Calculated properties

Task: estimate the AM05 result for Cs₃TaS₂Se₂ (Fmm2, #42) (remark: doubtful: it includes the strain energy of another functional's geometry).
Answer: energy of formation -1.18 eV per atom

Q: What does WC give for BaAg₂GaS₄ (I4̄2m, #121) (remark: doubtful: it includes the strain energy of another functional's geometry)?
A: The energy of formation is -0.83 eV per atom.

Q: What does PET-MAD-S 1.6 (machine-learned potential) give for WMo₂Pt (Ama2, #40)?
A: The lowest optical phonon at the zone centre (negative if imaginary) is 76.23 cm⁻¹.

Q: What does DFT-PBEsol give for CsInBr₂ (R3̄m, #166)?
A: The energy of formation is -1.28 eV per atom.

Q: What does DFT-HSE06 give for lithium strontium orthosilicate (Li₂SrSiO₄) (I4̄2m, #121)?
A: The lattice constant a is 5.155 Å, the lattice constant c is 6.697 Å, the density is 3.612 g/cm³, the mean distance to the nearest neighbour is 1.842 Å and the mean distance from Li to its 4 nearest neighbours is 2.020 Å.

Q: What does DFT-r2SCAN give for Ruddlesden-Popper Sr2TiO4 (I4/mmm) (+1% biaxial strain in the (110) plane)?
A: The lattice constant a is 3.902 Å, the lattice constant c is 12.74 Å, the density is 4.917 g/cm³, the mean distance to the nearest neighbour is 2.127 Å, the shortest distance from Ti to its first shell of neighbours is 1.951 Å and the longest distance from Ti to its first shell of neighbours is 2.002 Å.
Measurements on unstrained Sr2TiO4 (I4/mmm) find a density of 4.7 g/cm³. Measurements on unstrained Sr2TiO4 (Ruddlesden-Popper, I4/mmm) find a = 3.89, c = 12.7 Å.

Task: estimate the DFT-PBEsol result for bixbyite indium oxide (Ia3̄, #206) (+2.4% (001) biaxial strain).
Answer: lowest optical phonon at the zone centre (negative if imaginary) 94.95 cm⁻¹

Q: What does PET-MAD-S 1.6+D3(BJ) (machine-learned potential) give for Ba₄Zn₂AsP₃ (Cm, #8)?
A: The volume is 28.2 Å³ per atom.

Task: estimate the SCAN+rVV10 result for Ca₂MgS₃ (P3̄m1, #164).
Answer: mean electron mass 0.45 electron masses

Q: What does DFT-HSE06 give for WNb₂C₂Si (P6₃/mmc, #194) (remark: without LO-TO splitting)?
A: The top optical phonon is 677 cm⁻¹.

Task: estimate the MACE-MPA-0 (machine-learned potential) result for Lu₂SiGeS₂ (P4̄m2, #115).
Answer: volume 18.9 Å³ per atom

Task: estimate the DFT-r2SCAN result for FeIn (P6/mmm).
Answer: energy of formation 0.08 eV per atom